First-principles data

[r2SCAN+rVV10] ferroelectric o-phase (Pca21) Hf0.5Zr0.5O2 (001) layer between two grounded Mo (110) contacts, 4 cation planes thick, ordered alloy, bcc Mo strained to fit the film, abrupt single-domain model, polarization counted from cubic fluorite, planes counted from the interface that the polarization points away from (remark: not checked against measurements): local density of states at the Fermi energy in cation plane 1 = 0.099 per eV per cation, local density of states at the Fermi energy in cation plane 2 = 0.0068 per eV per cation, local density of states at the Fermi energy in cation plane 3 = 0.0090 per eV per cation, local density of states at the Fermi energy in cation plane 4 = 0.17 per eV per cation
[r2SCAN+rVV10] a shorted capacitor of polar (Pca21) Hf0.5Zr0.5O2 (001) between W(110) electrodes, 8 cation planes thick, ordered alloy, bcc W strained to fit the film, single domain, polarization counted from cubic fluorite, with Si in place of all the outermost cations at its top interface, polarized away from the top interface, planes counted from the interface that the polarization points away from (remark: not checked against measurements; an interface reacted): local density of states at the Fermi energy in cation plane 1 = 0.020 per eV per cation, local density of states at the Fermi energy in cation plane 2 = 0.0033 per eV per cation, local density of states at the Fermi energy in cation plane 3 = 0.00030 per eV per cation, local density of states at the Fermi energy in cation plane 4 = 1.7e-05 per eV per cation, local density of states at the Fermi energy in cation plane 5 = 4.7e-05 per eV per cation, local density of states at the Fermi energy in cation plane 6 = 0.00059 per eV per cation
[r2SCAN+rVV10] ferroelectric o-phase (Pca21) Hf0.5Zr0.5O2 (111) layer between two grounded Ru (0001) contacts, 6 cation planes thick, ordered alloy, hcp Ru strained to fit the film, abrupt single-domain model, polarization counted from cubic fluorite, polarized from bottom to top, with one O vacancy just under cation plane 3 from the bottom (by its place in the cubic fluorite), on a site that is fourfold in the bulk, one per 45 Å², neutral cell, planes counted from the interface that the polarization points away from (remark: not checked against measurements): local density of states at the Fermi energy in cation plane 1 = 0.093 per eV per cation, local density of states at the Fermi energy in cation plane 2 = 0.11 per eV per cation, local density of states at the Fermi energy in cation plane 3 = 0.17 per eV per cation, local density of states at the Fermi energy in cation plane 4 = 0.0038 per eV per cation, local density of states at the Fermi energy in cation plane 5 = 0.0066 per eV per cation, local density of states at the Fermi energy in cation plane 6 = 0.13 per eV per cation